Simulation summary

Formula & Space group & Method & Result \\
\hline
LiYW2O8 & P2 & HSE06 & computed smallest valence-to-conduction band separation at the same k-point 5.14 eV \\
Na2CoCl4 & Pnma & r2SCAN+U & cell volume per atom 25.1 A^3/atom \\
Rb₂HfS₃ & C2/m & r²SCAN & net magnetization 0.00 μB per atom \\
RbAl₃Ge₃ & Pm-3n & r2SCAN+rVV10 & net magnetization 0.00 μB per atom \\
Cs₄TlMnS₄ & I222 & PBE & largest local moment 3.71 μB; net magnetization 0.12 T; E(lowest non-FM order) − E(FM) 0.0 meV per magnetic atom \\
KZr₂Se₆ & Immm & r2SCAN+rVV10 & cell volume per atom 24.5 A^3/atom \\
2H-LiTaS₂ & - & r²SCAN & cell volume per atom 15.7 A^3/atom \\
ZnAlPSe & Pmc2₁ & DD-RSH-CAM with spin-orbit coupling & computed Eg^dir − Eg (DD-RSH-CAM) 0.00 eV \\
Sr₂Ir₂Sn & C2/c & HSE06 & computed bandgap 0.00 eV \\
Rb₂PtS₂ & Immm & HSEsol & computed smallest valence-to-conduction band separation at the same k-point 3.02 eV; density 5.60 g/cm3; formation energy with respect to competing phases -97 meV/atom \\
Ca₂ZrGeN₄ & I-4 & r²SCAN & net magnetization 0.00 μB per atom \\
CsScSnSe3 & Cmcm & r²SCAN & cell volume per atom 34.9 A^3/atom \\
CoTiF₆ & R-3 & r²SCAN & cell volume per atom 13.0 A^3/atom \\
Li₄TiS₄ & P4₂/nmc & HSE06 & computed smallest valence-to-conduction band separation at the same k-point 3.99 eV \\
SrSc2ThO6 & P4/mmm & r²SCAN & cell volume per atom 13.2 A^3/atom \\
Li₂ZnB₂O₅ & P1 & HSE06 & computed smallest valence-to-conduction band separation at the same k-point 5.74 eV \\